According to HISS, La3Bi7 [Cmmm] has a calculated energy gap of 0.00 eV.